First-principles data

| compound | space group | case | theory | remark | result |
|---|---|---|---|---|---|
| CoNi₂Cu | P4/mmm | - | EAM (force field) | without LO-TO splitting | highest Γ-point phonon frequency 311 cm-1 |
| V₅InBC | Imm2 | - | r²SCAN+D3(BJ) | - | atomic volume 12 Å^3/atom |
| Sc₃Ru₃BP₂ | P6̄2m | Ru-site Cu, 16.7% Cu substitution | PBEsol+DMFT | - | largest screened d-shell local moment in the paramagnetic phase 0.117 μB; largest unscreened (instantaneous) d-shell local moment 1.482 μB |
| Sc₂NbZn(110) | P4/mmm | 6.5 Å thick film | PBEsol+DMFT | - | calculated bandgap energy 0.0 eV |